ZnCd3STe3 (R3m, no. 160) | DFT-r2SCAN | lowest optical phonon frequency at Γ (imaginary shown as negative) 25.00 cm-1
GaAlTeSSe (P1, no. 1) | MACE-MPA-0 (machine-learned potential) | formation energy -0.64 eV atom⁻¹
Sr3CuAg2As3 (R32), -3% biaxial strain in the (10-10) plane | HSE12s | computed energy band gap 0.00 eV
Pd5Ag (P4/mmm, no. 123) | EAM (force field) | cell volume per atom 15.1 Å^3/atom
CdZnSi2SbP3 (P1) | DFT-r2SCAN | lowest optical phonon frequency at Γ (imaginary shown as negative) 71.44 cm-1
K2TeO4 (I-42m, no. 121) | DFT-r2SCAN | formation energy -1.46 eV atom⁻¹
NaAgAl2S4 (I-4) | DFT-PBEsol (remark: without LO-TO splitting) | highest Γ-point phonon frequency 439 cm-1
BAlAs2 (Pmm2, no. 25), +1.5% isotropic strain within the (001) plane | PET-OMat-S+D3(BJ) (machine-learned potential) | E(ε) − E(0) 4.264 meV/atom | average in-plane stress (tensile positive) 2.428 GPa
IrAu3 (Pm-3m, no. 221) | DFT-r2SCAN | average Fermi velocity 4.121 10⁵ m/s | Drude plasma energy ħω_p averaged over directions 5.370 eV | product of resistivity and electron mean free path, averaged over directions 9.146 10⁻¹⁶ Ω m²
Mg3HgS3Te (Pmm2, no. 25) | evGW0@r2SCAN | computed energy band gap 2.08 eV
InGa4P5 (R3m), +2% uniaxial strain along [0001], other dimensions held | DFT-PBEsol (remark: without LO-TO splitting) | highest Γ-point phonon frequency 369 cm-1
A15 V3Ga | DFT-HSE06 | lowest optical phonon frequency at Γ (imaginary shown as negative) -143.4 cm-1